Crystal  Space group  Functional  Remark  Bulk modulus divided by modulus of rigidity  Compressional wave velocity [km/s]  vt [km/s]  Mean sound velocity vm [km/s]  Debye temperature θD [K]  Minimum lattice thermal conductivity [W m⁻¹ K⁻¹]
Ca2Ni3RhGe4  P-4m2  r²SCAN  metallic, and in good metals electrons carry most of the heat  2.15  5.28  2.83  3.16  371  0.94
LiSbS₂  R3̄, rhombohedral  r²SCAN  -  1.44  3.47  2.08  2.30  244  0.54
CuNiCrO₄  Imma, orthorhombic  r²SCAN+U  metallic, and in good metals electrons carry most of the heat  3.12  6.92  3.28  3.69  510  1.6
Y₅Bi₄Se  I4/m, tetragonal  r²SCAN+rVV10  metallic, and in good metals electrons carry most of the heat  1.62  3.92  2.28  2.53  243  0.49